DFT results

Si4C (space group C2), Bi substituting for Si (site 4 of 5), 1 in 32
functional: HSE06
calculated width of the largest electronic gap close to E_F: 0.721 eV
calculated gap between the highest occupied and lowest unoccupied levels: 0.000 eV
observed: Si0.8C0.2 (alloy, amorphous): band gap = 2.0 eV (film, plasma-deposited from SiH4 and C2H4)